Computed values

With ωB97X-D3(BJ), we obtain for gaseous MoI2 (name: molybdenum diiodide) a harmonic wavenumber of normal mode 1 of 3 in order of increasing frequency of 36 cm-1, a harmonic wavenumber of normal mode 2 of 3 in order of increasing frequency of 210 cm-1 and a harmonic wavenumber of normal mode 3 of 3 in order of increasing frequency of 282 cm-1.
Calculations on Al_In point defect close to the interface of amorphous HfO2 on amorphous In3GaZn2O8 (distance from interface 1 into the amorphous In3GaZn2O8: 3.3 Å) with TASK (remark: one site in one model; one charge is only metastable; the glass itself may hold the carrier; the same calculation in HSE06 missed its lab check) yield an Et − Ev (+1/0), a-In3GaZn2O8 of -0.83 eV.